Calculated properties

MgHfAu2 (space group P4/mmm) by r2SCAN meta-GGA → heat of formation -0.55 eV/atom
TiPt5Ga (space group P4/mmm, No. 123) by r2SCAN meta-GGA → heat of formation -0.80 eV/atom